At the r2SCAN on HSE06 geometries level, the complex formed by a phosphorus-for-silicon substitution and an arsenic-for-silicon substitution (P_Si–As_Si) in quartz (SiO2) (space group P3_221, trigonal) (charge -1, spin 1/2, about C1 symmetry, nucleus: O with 1 Si at 1.59 Å and 1 As at 1.82 Å, 1.82 Å from the atom with the most spin) (remark: this charge is never the stable one) shows a ¹⁷O quadrupole coupling constant of -6.70 MHz and a Voronoi atomic spin population ρ of 0.051 electrons.

According to r2SCAN on HSE06 geometries, Si on Hf's site next to interstitial H in monoclinic HfO2 (space group P21/c) (charge 0, spin 1/2, about C1 symmetry, nucleus: O with 1 H at 1.00 Å and 3 Hf at 2.16 to 2.23 Å, 2.89 Å from the atom with the most spin) (remark: this charge is never the stable one) has a ¹⁷O quadrupole coupling constant of -5.50 MHz and a Voronoi atomic spin population ρ of 0.087 electrons.

According to r2SCAN on HSE06 geometries, a carbon-for-oxygen substitution (C_O) in monoclinic ZrO2 (charge +3, spin 1/2, on the O site with 3 Zr at a mean 2.09 Å, about C1 symmetry, nucleus: O with 1 C at 1.39 Å and 3 Zr at 2.21 to 2.65 Å, 1.39 Å from the atom with the most spin) has a ¹⁷O quadrupole coupling constant of -7.74 MHz and a Voronoi atomic spin population ρ of 0.092 electrons.

At the r2SCAN on HSE06 geometries level, the complex formed by an interstitial fluorine atom and a tin-for-gallium substitution (F_i–Sn_Ga) in ZnGaInO4 (space group P2/m, monoclinic) (Ga and Zn ordered in rows, charge +1, spin 1/2, about Cs symmetry, nucleus: O with 1 Ga at 1.90 Å and 2 Zn at 1.99 Å, 2.22 Å from the atom with the most spin) shows a ¹⁷O quadrupole coupling constant of -5.38 MHz and a Voronoi atomic spin population ρ of 0.424 electrons.